Relaxed structures from a DFT study of the reaction O-Zr(C5H5)(NMe2)2* + H2O → O-Zr(C5H5)(NMe2)(OH)* + HNMe2 (co-reactant's ligand exchange; following O-H* + ZrCp(NMe2)3 → O-Zr(C5H5)(NMe2)2* + HNMe2; the grafted Zr is bonded to two O of the surface) on hydroxylated monoclinic HfO2(-111), with 2.3 terminal OH and 2.3 bridging OH per nm²

They can include metastable forms and reference structures, such as a clean host or a free molecule. Learned potentials proposed many of the starting structures, and made any amorphous part.

A slab (C9H30Hf36N2O79Zr), relaxed in r2SCAN+rVV10 with the first 45 atoms held:
157
Lattice="11.8704 0 0 -4.9449 11.0328 0 0 0 27.5" pbc="T T F"
H 5.751 0.775 6.004
H 0.148 4.439 6
H 6.411 8.122 6.001
O 6.536 0.742 6.556
O 0.933 4.409 6.553
O 7.196 8.091 6.554
H 7.313 2.317 6.789
H 1.708 5.995 6.787
H -3.897 9.674 6.787
O 7.827 3.063 7.194
O 2.221 6.74 7.193
O -3.384 10.418 7.194
O 10.59 0.437 7.717
O 4.985 4.115 7.717
O -0.62 7.793 7.717
O 4.18 0.523 7.891
O -1.425 4.201 7.891
O 4.84 7.878 7.891
O 1.743 1.992 8.309
Hf 9.5 2.307 8.263
O 8.008 5.67 8.308
Hf 3.895 5.984 8.263
O 2.403 9.348 8.307
Hf -1.71 9.662 8.263
Hf 6.26 0.164 8.485
O 8.253 0.694 8.528
Hf 3.756 2.563 8.468
Hf 0.655 3.841 8.484
O 2.648 4.372 8.528
Hf -1.849 6.241 8.467
Hf 6.92 7.519 8.484
O -2.957 8.05 8.527
Hf 4.416 9.918 8.467
Hf 0.508 0.409 8.787
Hf 6.774 4.087 8.787
Hf 1.168 7.764 8.787
O 5.817 2.116 9.188
O 0.213 5.793 9.187
O 6.478 9.47 9.187
O -0.556 2.245 9.378
O 5.71 5.923 9.378
O 0.104 9.6 9.378
O 8.502 3.201 9.728
O 2.897 6.879 9.728
O -2.708 10.556 9.728
O 3.695 2.761 10.433
O -1.901 6.458 10.439
O 4.362 10.125 10.43
O 6.604 0.148 10.795
O 1.017 3.823 10.799
O 7.286 7.509 10.794
O 0.206 0.294 10.939
O 6.473 3.983 10.939
O 0.867 7.662 10.952
Hf 5.48 1.982 11.305
Hf -0.122 5.667 11.322
Hf 6.159 9.329 11.29
Hf -0.264 2.279 11.531
Hf 6.001 5.967 11.53
O 4.22 0.407 11.626
O -1.382 4.085 11.585
O 4.876 7.777 11.583
Hf 0.384 9.643 11.606
O 9.625 1.678 11.663
Hf 8.517 3.493 11.737
O 4.024 5.365 11.684
Hf 2.9 7.179 11.74
O -1.581 9.03 11.693
Hf -2.689 10.837 11.755
Hf 8.359 0.121 11.966
Hf 2.776 3.793 11.988
Hf -2.811 7.455 12.016
O 8.048 5.477 12.343
O 1.771 1.774 12.357
O 2.422 9.167 12.352
O 7.232 1.947 12.501
O 1.636 5.632 12.518
O -3.971 9.303 12.518
O 5.2 10.356 12.839
O 4.542 2.973 12.854
O -1.061 6.633 12.892
O 6.016 6.297 13.544
O -0.284 2.549 13.562
O 0.343 9.885 13.659
O 8.839 3.495 13.871
O 3.204 7.227 13.89
O -2.386 10.844 13.975
O 8.03 0.005 14.08
O 2.421 3.675 14.072
O -3.144 7.355 14.139
Hf 7.743 5.364 14.445
Hf 1.463 1.677 14.474
Hf 2.106 9.046 14.475
Hf 7.598 1.959 14.741
O 6.246 8.767 14.728
O 6.516 3.811 14.783
O 0.001 5.054 14.836
Hf 1.991 5.611 14.77
Hf -3.653 9.297 14.769
Hf 5.134 10.575 14.797
O 5.61 1.413 14.871
Hf 4.482 3.248 14.864
O 0.22 0.108 14.984
Hf -1.262 3.446 15.038
Hf -1.107 6.84 14.977
Hf 4.987 7.178 14.992
O 0.924 7.442 14.991
Hf -0.633 10.906 15.24
O 9.634 1.564 15.431
O 4.071 5.305 15.367
O 3.233 1.705 15.492
O 9.476 5.252 15.534
O -1.537 8.914 15.592
O 3.919 9.03 15.567
O 0.424 2.675 16.094
O 6.645 6.354 16.111
O 1.199 10.085 16.098
H 0.97 3.42 16.463
H 7.162 7.09 16.5
H 1.709 10.773 16.554
O 1.823 4.913 16.703
O -3.841 8.793 16.714
O 7.31 1.834 16.803
H 5.999 2.783 17.122
O 5.167 3.35 17.077
H 5.492 4.262 17.112
H 2.667 4.802 17.151
H 8.119 1.845 17.321
N -0.949 6.899 17.337
H 0.448 8.507 17.319
H 1.729 0.594 17.451
H 1.162 6.932 17.564
N -1.249 10.798 17.608
H -0.309 4.914 17.653
Zr -2.178 8.733 17.713
H 3.001 1.774 17.76
H -2.063 5.182 17.849
C 0.291 7.543 17.812
C 2.668 0.76 17.987
C -1.076 5.606 18.019
H 5.399 0.942 18.131
C 4.866 0.046 18.463
H 0.628 10.251 18.465
H 0.286 7.677 18.902
H 6.802 7.989 18.953
H 2.461 0.707 19.061
H -0.917 5.708 19.099
C 7.758 8.204 19.405
H 4.554 0.229 19.497
H 8.705 6.204 19.516
H -4.175 10.407 19.617
C -3.096 7.269 19.666
C -3.631 9.484 19.731
C -1.983 7.971 20.196
C -2.314 9.339 20.234
H -1.061 7.532 20.543
H -1.686 10.129 20.614

A slab (C9H30Hf36N2O79Zr), relaxed in r2SCAN+rVV10 with the first 45 atoms held:
157
Lattice="11.8704 0 0 -4.9449 11.0328 0 0 0 27.5" pbc="T T F"
H 5.751 0.775 6.004
H 0.148 4.439 6
H 6.411 8.122 6.001
O 6.536 0.742 6.556
O 0.933 4.409 6.553
O 7.196 8.091 6.554
H 7.313 2.317 6.789
H 1.708 5.995 6.787
H -3.897 9.674 6.787
O 7.827 3.063 7.194
O 2.221 6.74 7.193
O -3.384 10.418 7.194
O 10.59 0.437 7.717
O 4.985 4.115 7.717
O -0.62 7.793 7.717
O 4.18 0.523 7.891
O -1.425 4.201 7.891
O 4.84 7.878 7.891
O 1.743 1.992 8.309
Hf 9.5 2.307 8.263
O 8.008 5.67 8.308
Hf 3.895 5.984 8.263
O 2.403 9.348 8.307
Hf -1.71 9.662 8.263
Hf 6.26 0.164 8.485
O 8.253 0.694 8.528
Hf 3.756 2.563 8.468
Hf 0.655 3.841 8.484
O 2.648 4.372 8.528
Hf -1.849 6.241 8.467
Hf 6.92 7.519 8.484
O -2.957 8.05 8.527
Hf 4.416 9.918 8.467
Hf 0.508 0.409 8.787
Hf 6.774 4.087 8.787
Hf 1.168 7.764 8.787
O 5.817 2.116 9.188
O 0.213 5.793 9.187
O 6.478 9.47 9.187
O -0.556 2.245 9.378
O 5.71 5.923 9.378
O 0.104 9.6 9.378
O 8.502 3.201 9.728
O 2.897 6.879 9.728
O -2.708 10.556 9.728
O 3.702 2.757 10.43
O -1.906 6.462 10.439
O 4.359 10.124 10.434
O 6.615 0.145 10.798
O 1.008 3.827 10.783
O 7.283 7.506 10.807
O 0.207 0.295 10.941
O 6.477 3.98 10.94
O 0.864 7.664 10.949
Hf 5.503 1.969 11.288
Hf -0.131 5.669 11.319
Hf 6.144 9.338 11.31
Hf -0.268 2.279 11.526
Hf 6.001 5.966 11.533
O 4.227 0.414 11.618
O -1.392 4.087 11.58
O 4.878 7.768 11.602
Hf 0.388 9.642 11.606
O 9.63 1.679 11.684
Hf 8.512 3.489 11.745
O 4.018 5.365 11.662
Hf 2.897 7.178 11.743
O -1.581 9.03 11.694
Hf -2.682 10.842 11.745
Hf 8.379 0.109 11.999
Hf 2.759 3.809 11.953
Hf -2.814 7.451 12.02
O 1.783 1.785 12.333
O 8.043 5.473 12.362
O 2.418 9.161 12.363
O 7.23 1.941 12.517
O 1.623 5.632 12.502
O -3.959 9.307 12.515
O 4.566 3.011 12.828
O -1.07 6.629 12.896
O 5.192 10.326 12.862
O -0.249 2.615 13.542
O 5.99 6.226 13.563
O 0.332 9.886 13.654
O 8.8 3.502 13.89
O 3.198 7.184 13.887
O 2.431 3.691 14.035
O -2.346 10.875 13.962
O 3.098 11.025 14.109
O -3.157 7.357 14.153
Hf 1.482 1.703 14.442
Hf 7.73 5.351 14.478
Hf 2.097 9.034 14.485
Hf -3.644 9.33 14.718
O 0.235 0.135 14.807
O 5.602 1.425 14.836
Hf 7.6 1.935 14.8
Hf 4.507 3.256 14.772
Hf 1.988 5.603 14.776
O 6.255 8.752 14.752
O 0.002 5.063 14.853
Hf 5.119 10.56 14.888
Hf -1.269 3.456 15.015
O 6.521 3.789 15.003
Hf -1.113 6.844 14.979
Hf 4.982 7.163 15.007
O 0.913 7.439 14.994
Hf -0.616 10.917 15.234
O 9.68 1.599 15.411
O 4.075 5.265 15.397
O 3.257 1.76 15.495
O 9.478 5.26 15.536
O -1.58 8.925 15.595
O 3.895 8.962 15.553
O 0.412 2.647 16.099
O 6.669 6.394 16.114
O 1.186 10.09 16.082
H 0.953 3.386 16.48
H 7.168 7.137 16.494
H 1.718 10.825 16.483
O 1.811 4.928 16.715
O -3.881 9.094 16.738
O 7.395 1.353 16.752
H 6.635 9.967 17.089
O 5.826 10.567 17.088
H 11.131 0.431 17.155
H 8.23 1.282 17.223
H 2.666 4.861 17.151
N -0.991 6.944 17.341
H 0.405 8.557 17.315
H 1.766 0.676 17.456
H 1.122 6.987 17.554
N -1.233 10.843 17.62
H -0.339 4.966 17.67
Zr -2.191 8.809 17.711
H 3.052 1.828 17.771
C 0.248 7.593 17.808
H -2.094 5.22 17.859
C 2.702 0.819 18
C -1.112 5.654 18.032
H 5.403 1.018 18.105
C 4.897 0.109 18.45
H 0.68 10.335 18.419
H 0.252 7.726 18.899
H 6.769 8.091 18.95
H 2.491 0.773 19.073
H -0.956 5.763 19.112
C 7.735 8.294 19.388
H 4.605 0.271 19.493
H 8.659 6.283 19.478
C -3.129 7.345 19.639
H -4.18 10.495 19.639
C -3.641 9.565 19.733
C -2.01 8.03 20.177
C -2.326 9.401 20.231
H -1.092 7.578 20.518
H -1.688 10.181 20.616

A slab (C9H30Hf36N2O79Zr), relaxed in r2SCAN+rVV10 with the first 45 atoms held:
157
Lattice="11.8704 0 0 -4.9449 11.0328 0 0 0 27.5" pbc="T T F"
H 5.751 0.775 6.004
H 0.148 4.439 6
H 6.411 8.122 6.001
O 6.536 0.742 6.556
O 0.933 4.409 6.553
O 7.196 8.091 6.554
H 7.313 2.317 6.789
H 1.708 5.995 6.787
H -3.897 9.674 6.787
O 7.827 3.063 7.194
O 2.221 6.74 7.193
O -3.384 10.418 7.194
O 10.59 0.437 7.717
O 4.985 4.115 7.717
O -0.62 7.793 7.717
O 4.18 0.523 7.891
O -1.425 4.201 7.891
O 4.84 7.878 7.891
O 1.743 1.992 8.309
Hf 9.5 2.307 8.263
O 8.008 5.67 8.308
Hf 3.895 5.984 8.263
O 2.403 9.348 8.307
Hf -1.71 9.662 8.263
Hf 6.26 0.164 8.485
O 8.253 0.694 8.528
Hf 3.756 2.563 8.468
Hf 0.655 3.841 8.484
O 2.648 4.372 8.528
Hf -1.849 6.241 8.467
Hf 6.92 7.519 8.484
O -2.957 8.05 8.527
Hf 4.416 9.918 8.467
Hf 0.508 0.409 8.787
Hf 6.774 4.087 8.787
Hf 1.168 7.764 8.787
O 5.817 2.116 9.188
O 0.213 5.793 9.187
O 6.478 9.47 9.187
O -0.556 2.245 9.378
O 5.71 5.923 9.378
O 0.104 9.6 9.378
O 8.502 3.201 9.728
O 2.897 6.879 9.728
O -2.708 10.556 9.728
O 3.701 2.753 10.43
O -1.906 6.46 10.438
O 4.358 10.121 10.436
O 6.615 0.145 10.798
O 1.008 3.825 10.784
O 7.282 7.507 10.807
O 0.207 0.295 10.94
O 6.476 3.977 10.939
O 0.864 7.665 10.948
Hf 5.503 1.968 11.287
Hf -0.131 5.669 11.318
Hf 6.143 9.339 11.313
Hf -0.268 2.277 11.528
Hf 6.002 5.963 11.53
O 4.227 0.414 11.624
O -1.39 4.086 11.585
O 4.879 7.768 11.611
Hf 0.387 9.642 11.607
O 9.627 1.679 11.678
Hf 8.513 3.488 11.746
O 4.016 5.364 11.659
Hf 2.896 7.179 11.741
O -1.582 9.031 11.693
Hf -2.682 10.844 11.746
Hf 8.379 0.109 12.003
Hf 2.759 3.806 11.955
Hf -2.815 7.45 12.017
O 1.78 1.783 12.34
O 8.045 5.472 12.357
O 2.415 9.162 12.365
O 7.23 1.938 12.519
O 1.624 5.634 12.499
O -3.959 9.309 12.515
O 4.568 3.011 12.827
O -1.068 6.634 12.892
O 5.198 10.339 12.866
O -0.26 2.594 13.546
O 5.987 6.201 13.558
O 0.326 9.882 13.657
O 8.797 3.505 13.889
O 3.194 7.191 13.886
O 2.428 3.69 14.035
O -2.362 10.872 13.967
O -3.159 7.348 14.147
O 3.096 11.016 14.113
Hf 1.473 1.701 14.457
Hf 7.732 5.344 14.476
Hf 2.094 9.038 14.489
O 6.247 8.739 14.707
Hf -3.653 9.319 14.716
O 5.6 1.42 14.839
Hf 7.599 1.932 14.797
Hf 4.508 3.255 14.77
O 0 5.066 14.837
Hf 1.986 5.606 14.769
O 0.233 0.123 14.88
Hf 5.132 10.575 14.895
Hf -1.266 3.452 15.023
O 6.522 3.784 15.011
Hf -1.115 6.841 14.975
Hf 4.982 7.155 14.987
O 0.91 7.441 14.994
Hf -0.627 10.916 15.233
O 9.673 1.597 15.392
O 4.073 5.263 15.39
O 3.258 1.762 15.491
O 9.48 5.258 15.54
O -1.592 8.921 15.594
O 3.887 8.957 15.581
O 0.431 2.684 16.079
O 6.663 6.4 16.108
O 1.177 10.092 16.089
H 0.968 3.425 16.462
H 7.172 7.147 16.469
H 1.71 10.831 16.484
O 1.811 4.954 16.714
O -3.902 9.007 16.73
O 7.408 1.344 16.754
H 2.668 4.878 17.143
H 6.603 9.789 17.084
O 5.721 10.283 17.112
H 8.253 1.305 17.21
N -0.982 6.942 17.343
H 0.387 8.579 17.332
H 1.682 0.602 17.422
H 5.068 9.643 17.423
H 1.131 7.017 17.533
N -1.28 10.839 17.603
H 2.931 1.801 17.723
H -0.318 4.966 17.661
Zr -2.201 8.788 17.707
C 0.251 7.603 17.809
H -2.072 5.212 17.867
C 2.615 0.784 17.963
C -1.09 5.65 18.031
H 5.323 1.066 18.068
C 4.836 0.153 18.43
H 0.639 10.395 18.42
H 0.263 7.714 18.901
H 2.402 0.746 19.035
H 6.799 7.951 18.96
H -0.924 5.758 19.109
C 7.751 8.218 19.395
H 4.536 0.331 19.469
H 8.758 6.252 19.544
H -4.258 10.423 19.575
C -3.075 7.32 19.676
C -3.684 9.519 19.707
C -1.989 8.067 20.195
C -2.365 9.424 20.213
H -1.053 7.664 20.55
H -1.763 10.241 20.577

A slab (C9H30Hf36N2O79Zr), relaxed in r2SCAN+rVV10 with the first 45 atoms held:
157
Lattice="11.8704 0 0 -4.9449 11.0328 0 0 0 27.5" pbc="T T F"
H 5.751 0.775 6.004
H 0.148 4.439 6
H 6.411 8.122 6.001
O 6.536 0.742 6.556
O 0.933 4.409 6.553
O 7.196 8.091 6.554
H 7.313 2.317 6.789
H 1.708 5.995 6.787
H -3.897 9.674 6.787
O 7.827 3.063 7.194
O 2.221 6.74 7.193
O -3.384 10.418 7.194
O 10.59 0.437 7.717
O 4.985 4.115 7.717
O -0.62 7.793 7.717
O 4.18 0.523 7.891
O -1.425 4.201 7.891
O 4.84 7.878 7.891
O 1.743 1.992 8.309
Hf 9.5 2.307 8.263
O 8.008 5.67 8.308
Hf 3.895 5.984 8.263
O 2.403 9.348 8.307
Hf -1.71 9.662 8.263
Hf 6.26 0.164 8.485
O 8.253 0.694 8.528
Hf 3.756 2.563 8.468
Hf 0.655 3.841 8.484
O 2.648 4.372 8.528
Hf -1.849 6.241 8.467
Hf 6.92 7.519 8.484
O -2.957 8.05 8.527
Hf 4.416 9.918 8.467
Hf 0.508 0.409 8.787
Hf 6.774 4.087 8.787
Hf 1.168 7.764 8.787
O 5.817 2.116 9.188
O 0.213 5.793 9.187
O 6.478 9.47 9.187
O -0.556 2.245 9.378
O 5.71 5.923 9.378
O 0.104 9.6 9.378
O 8.502 3.201 9.728
O 2.897 6.879 9.728
O -2.708 10.556 9.728
O 3.695 2.761 10.433
O -1.901 6.458 10.439
O 4.362 10.125 10.43
O 6.604 0.148 10.795
O 1.017 3.823 10.799
O 7.286 7.509 10.794
O 0.206 0.294 10.939
O 6.473 3.983 10.94
O 0.867 7.662 10.952
Hf 5.48 1.982 11.305
Hf -0.122 5.667 11.322
Hf 6.159 9.329 11.29
Hf -0.265 2.279 11.531
Hf 6.001 5.967 11.53
O 4.22 0.407 11.626
O -1.382 4.085 11.585
O 4.876 7.777 11.584
Hf 0.384 9.643 11.606
O 9.625 1.678 11.663
Hf 8.517 3.493 11.737
O 4.024 5.365 11.684
Hf 2.9 7.179 11.74
O -1.581 9.03 11.692
Hf -2.689 10.837 11.754
Hf 8.359 0.121 11.966
Hf 2.775 3.793 11.988
Hf -2.811 7.455 12.016
O 8.048 5.477 12.343
O 1.771 1.774 12.357
O 2.422 9.168 12.352
O 7.232 1.947 12.501
O 1.636 5.633 12.518
O -3.971 9.303 12.518
O 5.2 10.356 12.84
O 4.543 2.974 12.855
O -1.061 6.633 12.892
O 6.016 6.296 13.544
O -0.284 2.549 13.562
O 0.342 9.885 13.659
O 8.839 3.496 13.871
O 3.204 7.227 13.89
O -2.386 10.844 13.975
O 8.03 0.005 14.08
O 2.421 3.675 14.072
O -3.144 7.354 14.139
Hf 7.743 5.364 14.445
Hf 1.462 1.677 14.474
Hf 2.105 9.046 14.475
Hf 7.598 1.959 14.741
O 6.246 8.767 14.727
O 6.516 3.811 14.786
O 0.001 5.054 14.836
Hf 1.991 5.611 14.77
Hf -3.653 9.297 14.769
Hf 5.134 10.575 14.797
O 5.609 1.413 14.869
Hf 4.482 3.248 14.863
O 0.22 0.108 14.985
Hf -1.262 3.446 15.038
Hf -1.107 6.84 14.977
Hf 4.987 7.178 14.992
O 0.924 7.442 14.991
Hf -0.633 10.906 15.239
O 9.634 1.565 15.431
O 4.071 5.305 15.366
O 3.233 1.705 15.491
O 9.476 5.252 15.535
O -1.538 8.913 15.591
O 3.919 9.03 15.567
O 0.425 2.675 16.094
O 6.645 6.354 16.111
O 1.199 10.087 16.099
H 0.97 3.421 16.462
H 7.162 7.091 16.499
H 1.708 10.777 16.551
O 1.824 4.913 16.704
O -3.841 8.791 16.714
O 7.308 1.825 16.803
H 5.997 2.781 17.123
O 5.167 3.35 17.078
H 5.495 4.262 17.111
H 2.668 4.803 17.151
H 8.119 1.835 17.319
N -0.947 6.899 17.337
H 0.442 8.513 17.323
H 1.723 0.589 17.443
H -0.304 4.915 17.648
H 1.165 6.94 17.556
N -1.254 10.797 17.607
Zr -2.178 8.731 17.713
H 2.991 1.772 17.758
C 0.291 7.546 17.81
H -2.057 5.181 17.852
C 2.659 0.757 17.984
C -1.07 5.605 18.018
H 5.385 0.952 18.134
C 4.859 0.05 18.463
H 0.628 10.261 18.461
H 0.29 7.672 18.902
H 6.815 7.944 18.949
H 2.447 0.703 19.056
H -0.906 5.707 19.097
C 7.766 8.18 19.401
H 4.547 0.227 19.498
H 8.746 6.199 19.538
H -4.206 10.385 19.593
C -3.073 7.266 19.676
C -3.646 9.471 19.718
C -1.975 7.992 20.204
C -2.33 9.354 20.228
H -1.047 7.572 20.559
H -1.718 10.158 20.604

A slab (C7H23Hf36NO79Zr), relaxed in r2SCAN+rVV10 with the first 45 atoms held:
147
Lattice="11.8704 0 0 -4.9449 11.0328 0 0 0 27.5" pbc="T T F"
H 5.751 0.775 6.004
H 0.148 4.439 6
H 6.411 8.122 6.001
O 6.536 0.742 6.556
O 0.933 4.409 6.553
O 7.196 8.091 6.554
H 7.313 2.317 6.789
H 1.708 5.995 6.787
H -3.897 9.674 6.787
O 7.827 3.063 7.194
O 2.221 6.74 7.193
O -3.384 10.418 7.194
O 10.59 0.437 7.717
O 4.985 4.115 7.717
O -0.62 7.793 7.717
O 4.18 0.523 7.891
O -1.425 4.201 7.891
O 4.84 7.878 7.891
O 1.743 1.992 8.309
Hf 9.5 2.307 8.263
O 8.008 5.67 8.308
Hf 3.895 5.984 8.263
O 2.403 9.348 8.307
Hf -1.71 9.662 8.263
Hf 6.26 0.164 8.485
O 8.253 0.694 8.528
Hf 3.756 2.563 8.468
Hf 0.655 3.841 8.484
O 2.648 4.372 8.528
Hf -1.849 6.241 8.467
Hf 6.92 7.519 8.484
O -2.957 8.05 8.527
Hf 4.416 9.918 8.467
Hf 0.508 0.409 8.787
Hf 6.774 4.087 8.787
Hf 1.168 7.764 8.787
O 5.817 2.116 9.188
O 0.213 5.793 9.187
O 6.478 9.47 9.187
O -0.556 2.245 9.378
O 5.71 5.923 9.378
O 0.104 9.6 9.378
O 8.502 3.201 9.728
O 2.897 6.879 9.728
O -2.708 10.556 9.728
O 3.693 2.752 10.43
O -1.909 6.45 10.441
O 4.363 10.117 10.432
O 6.606 0.145 10.787
O 1.004 3.824 10.789
O 7.286 7.506 10.804
O 0.208 0.293 10.939
O 6.472 3.98 10.935
O 0.864 7.66 10.946
Hf 5.492 1.974 11.289
Hf -0.131 5.668 11.322
Hf 6.158 9.329 11.294
Hf -0.268 2.274 11.538
Hf 6.001 5.961 11.537
O 4.225 0.413 11.635
O -1.384 4.083 11.611
O 4.885 7.773 11.61
Hf 0.388 9.634 11.59
O 9.624 1.678 11.666
Hf 8.511 3.489 11.747
O 4.017 5.365 11.662
Hf 2.902 7.18 11.743
O -1.585 9.032 11.691
Hf -2.688 10.845 11.752
Hf 8.359 0.119 11.973
Hf 2.754 3.805 11.961
Hf -2.814 7.45 12.025
O 2.43 9.161 12.35
O 1.772 1.782 12.355
O 8.037 5.466 12.363
O 7.226 1.945 12.498
O 1.629 5.637 12.503
O -3.963 9.309 12.524
O 4.557 3.02 12.826
O 5.211 10.365 12.836
O -1.063 6.641 12.893
O -0.279 2.536 13.57
O 5.98 6.213 13.567
O 0.35 9.864 13.627
O 8.796 3.484 13.899
O 3.205 7.202 13.9
O 2.417 3.681 14.039
O -2.385 10.883 13.974
O -3.165 7.333 14.136
O 3.093 11.027 14.073
Hf 1.47 1.692 14.497
Hf 7.728 5.344 14.489
Hf 2.106 9.038 14.489
O 6.246 8.751 14.705
O 5.587 1.423 14.768
Hf 7.588 1.926 14.799
Hf 4.495 3.262 14.777
O -0.005 5.045 14.818
Hf 1.982 5.603 14.772
Hf -3.655 9.293 14.758
Hf 5.138 10.567 14.796
O 0.23 0.098 14.995
Hf -1.272 3.437 15.037
O 6.511 3.781 15.004
Hf -1.113 6.832 14.974
Hf 4.992 7.157 15.014
O 0.919 7.431 14.993
Hf -0.607 10.915 15.154
O 9.66 1.559 15.427
O 4.06 5.266 15.397
O 3.25 1.788 15.546
O 9.482 5.246 15.545
O -1.536 8.898 15.512
O 3.929 9.016 15.565
O 0.42 2.685 16.104
O 6.67 6.395 16.099
O 1.18 10.085 16.065
H 0.953 3.44 16.473
H 7.186 7.139 16.48
H 1.672 10.822 16.506
O 7.321 1.379 16.749
O 1.779 4.933 16.709
O -3.821 8.734 16.706
H 2.624 4.857 17.161
O -1.29 10.767 17.193
H 8.137 1.342 17.256
N -0.982 6.978 17.38
H 1.146 6.966 17.483
H 0.449 8.569 17.459
H 3.424 0.562 17.62
Zr -2.122 8.858 17.632
H -0.549 4.946 17.784
C 0.299 7.55 17.846
H -2.266 5.396 17.924
C -1.247 5.731 18.104
H 0.354 7.569 18.94
H 6.952 9.157 19.133
H -1.103 5.861 19.184
H 1.667 0.21 19.408
C -3.901 9.115 19.487
C -3.023 10.211 19.603
H 8.3 6.934 19.777
C -3.183 7.943 19.796
C -1.76 9.72 20.026
C -1.865 8.323 20.152
H -0.873 10.31 20.205
H -1.081 7.657 20.477

A slab (C7H23Hf36NO79Zr), relaxed in r2SCAN+rVV10 with the first 45 atoms held:
147
Lattice="11.8704 0 0 -4.9449 11.0328 0 0 0 27.5" pbc="T T F"
H 5.751 0.775 6.004
H 0.148 4.439 6
H 6.411 8.122 6.001
O 6.536 0.742 6.556
O 0.933 4.409 6.553
O 7.196 8.091 6.554
H 7.313 2.317 6.789
H 1.708 5.995 6.787
H -3.897 9.674 6.787
O 7.827 3.063 7.194
O 2.221 6.74 7.193
O -3.384 10.418 7.194
O 10.59 0.437 7.717
O 4.985 4.115 7.717
O -0.62 7.793 7.717
O 4.18 0.523 7.891
O -1.425 4.201 7.891
O 4.84 7.878 7.891
O 1.743 1.992 8.309
Hf 9.5 2.307 8.263
O 8.008 5.67 8.308
Hf 3.895 5.984 8.263
O 2.403 9.348 8.307
Hf -1.71 9.662 8.263
Hf 6.26 0.164 8.485
O 8.253 0.694 8.528
Hf 3.756 2.563 8.468
Hf 0.655 3.841 8.484
O 2.648 4.372 8.528
Hf -1.849 6.241 8.467
Hf 6.92 7.519 8.484
O -2.957 8.05 8.527
Hf 4.416 9.918 8.467
Hf 0.508 0.409 8.787
Hf 6.774 4.087 8.787
Hf 1.168 7.764 8.787
O 5.817 2.116 9.188
O 0.213 5.793 9.187
O 6.478 9.47 9.187
O -0.556 2.245 9.378
O 5.71 5.923 9.378
O 0.104 9.6 9.378
O 8.502 3.201 9.728
O 2.897 6.879 9.728
O -2.708 10.556 9.728
O 3.698 2.763 10.432
O -1.914 6.444 10.432
O 4.364 10.121 10.434
O 6.608 0.147 10.79
O 1.008 3.817 10.787
O 7.283 7.505 10.798
O 0.21 0.294 10.942
O 6.473 3.98 10.938
O 0.866 7.664 10.946
Hf 5.492 1.973 11.289
Hf -0.123 5.662 11.302
Hf 6.159 9.33 11.295
Hf -0.269 2.274 11.536
Hf 6 5.96 11.543
O 4.219 0.415 11.617
O -1.382 4.081 11.61
O 4.888 7.771 11.607
Hf 0.385 9.641 11.601
O 9.623 1.677 11.667
Hf 8.51 3.489 11.747
O 4.023 5.362 11.668
Hf 2.903 7.181 11.744
O -1.586 9.034 11.698
Hf -2.689 10.841 11.756
Hf 8.359 0.121 11.976
Hf 2.758 3.804 11.968
Hf -2.827 7.455 12.009
O 1.78 1.784 12.358
O 8.035 5.467 12.366
O 2.429 9.163 12.351
O 7.224 1.946 12.504
O 1.637 5.634 12.487
O -3.969 9.305 12.53
O 4.559 3.01 12.839
O -1.067 6.643 12.84
O 5.213 10.356 12.847
O -0.28 2.517 13.568
O 5.982 6.214 13.581
O 0.36 9.928 13.632
O 8.796 3.486 13.898
O 3.236 7.199 13.896
O -2.392 10.882 13.984
O 8.043 0.001 14.078
O 2.419 3.69 14.056
O -3.154 7.33 14.127
Hf 1.47 1.689 14.484
Hf 7.738 5.344 14.499
Hf 2.106 9.05 14.479
O -0.001 5.04 14.747
O 5.599 1.422 14.838
Hf 7.593 1.924 14.81
Hf 4.503 3.258 14.788
Hf 1.989 5.622 14.766
O 0.918 7.442 14.834
O 6.257 8.749 14.758
Hf -3.641 9.286 14.794
Hf 5.145 10.566 14.805
Hf -1.091 6.824 14.878
O 0.239 0.097 15.023
Hf -1.274 3.444 15.024
O 6.516 3.784 15.011
Hf 4.996 7.153 15.032
Hf -0.626 10.912 15.214
O 9.679 1.563 15.421
O 4.038 5.261 15.433
O 3.257 1.768 15.514
O -1.538 8.915 15.469
O 9.501 5.243 15.553
O 3.924 9.019 15.563
O 0.425 2.716 16.104
O 6.686 6.391 16.112
O 1.154 10.041 16.095
H 0.922 3.476 16.486
H 7.206 7.13 16.498
H 1.688 10.761 16.509
O 7.387 1.351 16.759
O 1.64 5.188 16.758
O -3.728 8.725 16.755
O -0.738 7.058 17.005
H 8.225 1.315 17.227
H 1.599 0.335 17.292
H 2.448 5.151 17.279
H -0.146 6.417 17.419
N -1.302 10.776 17.526
Zr -1.962 8.648 17.601
H 2.695 1.636 17.75
C 2.477 0.576 17.895
H 5.24 1.099 17.956
C 4.775 0.192 18.36
H 0.605 10.462 18.417
H 2.21 0.426 18.948
H 7.639 6.953 19.064
H -1.773 5.94 19.298
H 4.438 0.422 19.376
C 8.511 7.486 19.414
C -2.059 6.954 19.532
C -3.308 8.849 19.778
H -4.14 9.537 19.765
C -1.196 7.989 19.964
H -0.133 7.901 20.14
C -1.975 9.157 20.125
H -1.614 10.111 20.472
